When Mg2La2Pd (I4/mmm) (+3% biaxial strain in the (001) plane, other dimensions held) is calculated with PET-MAD-S 1.6 (machine-learned potential), the lowest optical phonon at the zone centre (negative if imaginary) is 27.83 cm⁻¹.

When YSnN2 (R-3m, #166) is calculated with PBEsol, the lowest optical phonon at the zone centre (negative if imaginary) is 55.48 cm⁻¹.

When β-lead(IV) oxide (P42/mnm, #136) (-0.75% uniaxial strain along [100]) is calculated with MACE-MPA-0 (machine-learned potential), the lowest optical phonon at the zone centre (negative if imaginary) is 65.80 cm⁻¹.

When Hf2RhAu3 (P4mm) is calculated with HISS, the lowest optical phonon at the zone centre (negative if imaginary) is 72.74 cm⁻¹.

We ran PBEsol on ZnSnBi2 (I-42d, #122) (remark: metallic, and in good metals electrons carry most of the heat; the lattice part leaves out scattering by electrons, so may be too high) and found that its lowest optical phonon at the zone centre (negative if imaginary) is 24.92 cm⁻¹, its mean lattice thermal conductivity at 300 K is 3.697 W/(m K), its lattice thermal conductivity across the c axis at 300 K is 3.723 W/(m K), its lattice thermal conductivity along the c axis at 300 K is 3.644 W/(m K) and its mean lattice thermal conductivity at 300 K with a single isotope of each element is 3.713 W/(m K).

When Ti2V3Fe (R-3m, #166) is calculated with PBEsol, the lowest optical phonon at the zone centre (negative if imaginary) is 164.0 cm⁻¹.

We ran MACE-MPA-0 (machine-learned potential) on BaCa2LaAu (P4/mmm, #123) and found that its lowest optical phonon at the zone centre (negative if imaginary) is 21.29 cm⁻¹.

We ran Stillinger-Weber (force field) on Cd2ZnSeTe2 (I-4m2) (+1.2% shear strain between [001] and [100]) and found that its lowest optical phonon at the zone centre (negative if imaginary) is 64.42 cm⁻¹.